First-principles data

gas-phase reaction (CH3C5H4)Rh(C6H8) + CH3CH2OH → Rh(CH3CH2O)(C6H8) + CH3C5H5, MeCpH: 1-methylcyclopentadiene, chd: 1,3-cyclohexadiene; ωB97M-V//ωB97X-D3(BJ) (remark: this method missed its lab check on transition metals' reaction enthalpies); reaction enthalpy at 298 K: 175.6 kJ/mol; Gibbs energy of reaction at 100 °C and 1 bar: 168.2 kJ/mol; Gibbs energy of reaction at 200 °C and 1 bar: 166.6 kJ/mol; Gibbs energy of reaction at 300 °C and 1 bar: 165.2 kJ/mol; Gibbs energy of reaction at 400 °C and 1 bar: 163.8 kJ/mol